DFT results

## CuIn2AsS2 (I-4m2)
Boltzmann equation in r2SCAN results
remark: without scattering by electrons
κL anisotropy (max/min) at 300 K from the r²SCAN phonon BTE: 1.39
lattice thermal conductivity along the least conductive direction at 300 K (BTE, r2SCAN): 4.92 W/m·K
isotropic average of the lattice thermal conductivity at 300 K at the r2SCAN level: 6.2 W/m·K

## OsSe2 (Pa-3), (111) surface
DFT-r2SCAN results
work function φ: 5.24 eV

## AgMg2AlSe4 (I-42m)
DFT-HSE06 results
calculated electronic band gap: 2.92 eV

## Hf3C2As (P6_3/mmc)
r2SCAN, for the best-conducting or the mean polarisation results
remark: above a zero of ε1 at 1.33 eV that is too damped to count
lowest plasmon energy (best-conducting or mean polarization): 20.93 eV

## Ti2NbC (C2/m)
anisotropic Eliashberg theory in r2SCAN results
anisotropic Migdal–Eliashberg critical temperature Tc (r²SCAN, SOC-corrected where applicable): 4.6 K

## lacunar spinel GaNb4Se8
DFT-r2SCAN results
mean interband contribution to Im ε between 800 and 2500 nm: 5.1
mean absorption cross section per unit volume of a small sphere in water at wavelengths from 700 to 1350 nm: 3.3 μm² per μm³
mean absorption cross section per unit volume of a small sphere in water at wavelengths from 400 to 700 nm: 7.8 μm² per μm³

## GdCrF6 (R-3)
r2SCAN+U results
V/N: 15.2 Å^3/atom

## Pd3Se2 (R32)
DFT-r2SCAN results
degree of current spin polarization (negative when minority-spin dominated): 0.00 %
smallest principal value of the plasma frequency tensor: 3.39 eV
highest Drude plasma frequency along any direction: 3.49 eV
ρλ: 21.4 10⁻¹⁶ Ω m²
ρ × λ (best axis): 21.2 10⁻¹⁶ Ω m²
ρλ figure of merit along the least favorable axis: 21.9 10⁻¹⁶ Ω m²

## MoAl3 (Immm)
DFT-r2SCAN results
calculated electronic band gap: 0.00 eV
lab value: MoAl3 (phase not stated): band gap = 0 eV (metallic, no gap)

## Zr2Nb2Rh (I4/mmm)
DFT-r2SCAN results
V/N: 18.7 Å^3/atom

## NiZnGa (P63/mmc)
DFT-r2SCAN results
ρ: 8.44 g/cm^3
formation energy with respect to competing phases: 133 meV per atom
cohesive energy of the solid: 3.18 eV/atom
D(EF): 0.22 per eV per atom

## Al2SeS2 (I4_1md)
r2SCAN+rVV10 results
net magnetization: 0.00 μ_B/atom

## Ge2Te3 (C2)
r2SCAN+rVV10 results
V/N: 33.8 Å^3/atom

## SnF4 (I4/mmm), element: F, site: F2
the Bethe-Salpeter equation for an X-ray absorption spectrum (on r2SCAN's bands) results
remark: at one of F's 2 sites
Bethe–Salpeter F 1s photoabsorption cross section at the lowest-energy peak: 1.82 Mb

## Ga3PO7 (R3m), temperature: 300
Boltzmann equation in PET-MAD, on a structure that the potential relaxed and DFT didn't results
average κL at 300 K (MLIP, BTE): 5.11 W/m·K
κL along the highest-κL direction (BTE, MLIP, 300 K): 5.35 W/m·K
smallest eigenvalue of κ_lat (ML potential, phonon BTE, T = 300 K): 4.99 W/m·K
highest-to-lowest directional ratio of lattice thermal conductivity κl at 300 K obtained by solving the BTE with a machine learning potential (MLP): 1.07
Tr(κL)/3 of the isotope-pure crystal at 300 K from the phonon Boltzmann equation with an ML interatomic potential: 5.12 W/m·K
phonon ⟨Γ/ω⟩ at 300 K (MLIP, BTE): 2.50 %

## Ca4Cu3Mn2O4S4(010) surface (Ibam)
DFT-r2SCAN results
surface energy γ: 0.89 J/m²

## HoSnBi (Cmcm)
r2SCAN+rVV10, from the optical spectrum results
plasma frequency ωp of the free electrons: 5.56 eV

## monoclinic Lu2O3 (C2/m)
DFT-HSE06 results
net magnetization: 0.00 μ_B/atom

## chalcopyrite LiGaTe2 (I-42d)
DFT-r2SCAN results
ρ: 4.57 g/cm^3
formation energy with respect to competing phases: -30 meV per atom
cohesive energy of the solid: 2.98 eV/atom

## B2 MnNi
r2SCAN+DMFT at 600 K with a fixed double counting results
relative change in resistivity for a tenfold reduction in the assumed scattering rate: 18 %
electronic thermal conductivity at 600 K from DMFT: 12.49 W/m·K

## Pt2Te3 (R-3m)
r2SCAN+rVV10 results
V/N: 28.6 Å^3/atom

## NiGeSb (P21/c)
r2SCAN+rVV10 results
net magnetization: 0.00 μ_B/atom

## Ba4BiS2 (Cmcm)
DFT-r2SCAN results
E_form: -1.77 eV/atom

## TaTc (Pm-3m)
anisotropic Eliashberg theory in r2SCAN results
anisotropic Eliashberg Tc (r2SCAN): 0.0 K

## AgIn3P2Te2 (P-4m2), temperature: 300
Boltzmann equation in PET-MAD, on a structure that the potential relaxed and DFT didn't results
average κL at 300 K (MLIP, BTE): 2.34 W/m·K
κL along the highest-κL direction (BTE, MLIP, 300 K): 2.81 W/m·K
smallest eigenvalue of κ_lat (ML potential, phonon BTE, T = 300 K): 1.40 W/m·K
highest-to-lowest directional ratio of lattice thermal conductivity κl at 300 K obtained by solving the BTE with a machine learning potential (MLP): 2.01
Tr(κL)/3 of the isotope-pure crystal at 300 K from the phonon Boltzmann equation with an ML interatomic potential: 2.35 W/m·K
phonon ⟨Γ/ω⟩ at 300 K (MLIP, BTE): 2.45 %

## In2GeS4 (C2/m)
DFT-r2SCAN results
V/N: 22.4 Å^3/atom

## ScMg2Ni (I4/mmm)
DFT-r2SCAN results
modulus of rigidity: 27 GPa
E: 70 GPa

## KTiPSe5 (C2/m)
DFT-r2SCAN results
largest principal value of the r2SCAN BTE lattice thermal conductivity tensor at 300 K: 0.90 W/m·K

## La2SeS2 (P-3m1)
HSE06+D3 results
calculated electronic band gap: 2.95 eV

## Ca3Nb2O8 (I4_1/a)
DFT-r2SCAN results
net magnetization: 0.00 μ_B/atom

## InSn2S4 (Cmmm)
r2SCAN+rVV10 results
compression modulus: 56 GPa

## BiMg2GaN4 (Pmn21)
DFT-r2SCAN results
calculated electronic band gap: 0.81 eV